Calculated properties

Within DFT (r2SCAN), an In atom (bonded to 6 O; 3.79 Å from the defect) at an O vacancy (charge 0; the missing O was bonded to 2 In and 2 Ga; nearest metals Ga at 1.7 Å, In at 2.3 Å, Ga at 2.4 Å, In at 2.5 Å and Ga at 3.5 Å) in amorphous indium gallium oxide with an atomic In:Ga ratio of 3:1 (remark: not checked against measurements; a learned potential made the glass; the structure isn't a minimum in HSE06; it may ionize in a larger cell; with the core hole its sign may differ) is found to have an initial-state In 1s binding-energy shift (relative to its element's mean in the defect-free film) of -0.34 eV and an initial-state In 1s binding-energy shift (relative to the same atom without the defect) of 0.05 eV.

The etch step *InCl + HCl(g) → *InCl-Cl + H (on 1 As), where Cl is shared with In (HCl splitting its H-Cl bond; once the site has reacted with 1 HCl) on (110) face of InAs with no preadsorbed species (1.57 nm² cell) was studied in HSE06-D3(BJ)//r²SCAN+rVV10 (remark: not checked against measurements), where its adsorption energy before reaction (negative if bound) equals -0.72 eV and its reaction energy (from the separated reactants to the product) equals -0.33 eV.

An ordered monolayer of the carboxylic acid C7H6O2 (R-COOH → RCOO* + ½ H2, R = phenyl) on bare (111)-oriented rhodium surface (3.22 molecules per nm², 1 per cell) was studied in rev-vdW-DF2 (remark: this kind of calculation missed its lab check; such tilts were far too large), where its tilt of the tails from the surface normal equals 2 degrees.

A Ga atom (bonded to 4 O; 3.98 Å from the defect) at an O vacancy (charge 0; the missing O was bonded to 2 In, 1 Ga and 1 Zn; nearest metals Zn at 1.7 Å, Ga at 1.7 Å, In at 2.4 Å, In at 2.4 Å and Ga at 3.3 Å) in amorphous phase of In-Ga-Zn-O with 4:1:1 cation stoichiometry was studied in DFT (r2SCAN) (remark: such values missed their lab check; a learned potential made the glass), where its quadrupole coupling C_Q of ⁷¹Ga equals 9.5 MHz and its field-gradient asymmetry η equals 0.78.

Within PBEsol ΔSCF on r²SCAN+rVV10 geometries, an F atom (in C5HF6O2; bonded to C, and to Hf of the surface) of reacted hexafluoroacetylacetone (enol) (split into C5HF6O2 (on Hf and O) and H (on O)) on clean monoclinic HfO₂(001) surface (coverage 0.95 per nm²) (remark: not checked against measurements; the surface is metastable, as it has a lower form; other products may be lower) is found to have a core-level F 1s binding-energy shift (relative to F bonded to C in gaseous Hhfac, F-C 1.35 Å) of -1.22 eV.

Within HSE06-D3(BJ)//r²SCAN+rVV10, the reaction Hf(OCH3)3* + F* + Si(CH3)3(OCH3)(g) → Hf(OCH3)4* + SiF(CH3)3(g) at a top Hf atom (originally bonded to 6 F) on HfF₄ (-111) (1.78 nm² cell) (remark: not checked against measurements; a state may be metastable) is found to have a reaction energy of the ligand's uptake of -0.03 eV.

Within HSE06 on r²SCAN+rVV10 geometries, layered hexagonal phase of AlN containing zinc at 8.33% and hafnium at 8.33% of the cation sites, constrained to stay flat (clamped to the wurtzite phase's (0001) plane at +3% biaxial strain, one quasi-random Al40Zn4Hf4N48 cell) (remark: not checked against measurements) is found to have an energy relative to the wurtzite film of 172.8 meV per formula unit.

The removal of one surface atom as SiF(g) on H-capped 4H-SiC(000-1) with 9.2 H per nm² swapped for F (one H on every top C before exchange) (0.98 nm² cell) was studied in rev-vdW-DF2//r²SCAN+rVV10 (remark: not checked against measurements; a rebuilt layer, which a real surface needn't reach; an upper bound; on the hexagonally stacked one of this polytype's two terraces; this coverage is unstable against its neighbours, or a lower structure was missed), where its removal energy (at the easiest site found, with any ligands taken from the surface) equals 7.17 eV.

Cl on O's site next to Li on Ga's site in beta-Ga2O3 in C2/m (charge +1, spin 1, on the Ga site with 4 O at a mean 1.84 Å and the O site with 3 Ga at a mean 1.91 Å, about Cs symmetry, nucleus: Ga with 6 O at 1.93 to 2.07 Å, 1.99 Å from the atom with the most spin, mean of 2 alike) was studied in DD-PBE0 on HSE06 geometries, where its quadrupole coupling eQVzz/h of ⁶⁹Ga equals 11.6 MHz and its net spin on the atom (in its Voronoi cell) equals -0.006 electrons.

the aqueous reaction H3PO4 + Si(OH)3(OSi(OH)(OSi(OH)3)2) → Si(OH)(OSi(OH)3)2(OP(O)(OH)2) + Si(OH)4 (undissociated molecules at 1 mol/L in pure water, no explicit solvent) was studied in DLPNO-CCSD(T)/CBS//B3LYP-D4 plus ωB97M-V/SMD solvation (remark: checked against only a few measurements), where its Gibbs energy of reaction at 25 °C equals 3.0 kJ/mol.

Si₃H₈* dissociation to SiH₃SiHSiH₃* and H* on the Ni/Si-terminated NiSi(111) surface at a preadsorbed CO coverage of 8.6 nm⁻² (1.16 nm² cell) was studied in RPBE//rev-vdW-DF2 (remark: the surface itself rearranges; the layer rearranges into a higher form than its reference, and a lower one may exist; the barrier may be too high, as the path starts above the reactants' lowest state), where its reverse activation barrier from the separately adsorbed products equals 1.91 eV.

P on Si's site next to interstitial O in beta-Si3N4 in P63/m (net spin 0 μB at charge +1 and 1 μB at charge 0, in a metastable form at charge +1) was studied in DD-r²SCAN (remark: it has rearranged away from the named sites; a lower electronic state was found; the pair isn't bound at some charges; such values missed their lab check), where its vertical emission energy if radiative (electron capture at charge +1) equals 1.95 eV and its vertical photoionization energy (hole release from charge +1) equals 5.01 eV.